Within DFT (LDA), Co₂AlSi (space group Fm-3m) (ferromagnetically ordered) is found to have a formation energy of -0.67 eV per atom. VNbCN (space group C2/m) was studied in PET-MAD-S 1.6 (machine-learned potential), where its formation energy equals -0.92 eV per atom.